{"formula": "tetragonal Sn3CuO4", "sg": "P4mm, #99", "case": "neutral O monovacancy (VO) (next to 2 Cu), 32-atom cell", "xc": "PBE+D3(BJ)", "average DOS within approximately ±0.4 eV of the Fermi level [states/eV per atom]": 0.174}
{"formula": "trigonal Si2CGe", "sg": "P3m1, #156", "case": "substitutional B on the C site (BC) (site 2 of 2), 25% B", "xc": "GFN1-xTB (tight binding)", "average DOS within approximately ±0.4 eV of the Fermi level [states/eV per atom]": 0.156}
{"formula": "monoclinic PdZrWS6", "sg": "Cm, #8", "xc": "PBE", "average DOS within approximately ±0.4 eV of the Fermi level [states/eV per atom]": 0.204}
{"formula": "cubic In3GaN4", "sg": "Pm-3m, #221", "xc": "r²SCAN+D4", "remark": "doubtful", "average DOS within approximately ±0.4 eV of the Fermi level [states/eV per atom]": 0.056}
{"formula": "cubic BaSr3", "sg": "Fm-3m, #225", "xc": "PBE", "average DOS within approximately ±0.4 eV of the Fermi level [states/eV per atom]": 1.449}
{"formula": "trigonal Nb2W2S3Se5", "sg": "P3m1, #156", "case": "neutral antisite Se on the S sublattice (SeS) (site 3 of 3), 36-atom cell", "xc": "PBE+D3(BJ)", "remark": "doubtful", "average DOS within approximately ±0.4 eV of the Fermi level [states/eV per atom]": 0.368}
{"formula": "cubic Li2AgAl", "sg": "F-43m, #216", "case": "substitutional Pb on the Al site (PbAl), 1 in 8", "xc": "PW91", "average DOS within approximately ±0.4 eV of the Fermi level [states/eV per atom]": 0.332}
{"formula": "Fe3Ni", "sg": "Fm-3m", "case": "neutral Fe vacancy (next to 4 Fe and 4 Ni), 32-atom cell", "xc": "rSCAN", "average DOS within approximately ±0.4 eV of the Fermi level [states/eV per atom]": 0.631, "spin polarisation of the electronic states near the Fermi level [%]": -58.12, "net spin magnetisation per cell [Bohr magnetons]": 70.43, "maximum site-projected spin moment [Bohr magnetons]": 2.955}
{"formula": "Ti6InSn", "sg": "P-6m2", "xc": "r2SCAN", "average DOS within approximately ±0.4 eV of the Fermi level [states/eV per atom]": 1.013}
{"formula": "monoclinic Si4GeC", "sg": "Pm, #6", "xc": "PBE", "remark": "doubtful", "average DOS within approximately ±0.4 eV of the Fermi level [states/eV per atom]": 0.180}
{"formula": "monoclinic Nb4AsP3", "sg": "Cm, #8", "case": "under +1% of biaxial strain in the (001) plane ({101} on the underlying tetragonal axes)", "xc": "r2SCAN", "average DOS within approximately ±0.4 eV of the Fermi level [states/eV per atom]": 0.218}
{"formula": "HfZr2N3", "sg": "P-3m1", "case": "Nb substituting for Zr (site 1 of 2), 25% Nb", "xc": "revPBE", "average DOS within approximately ±0.4 eV of the Fermi level [states/eV per atom]": 0.291}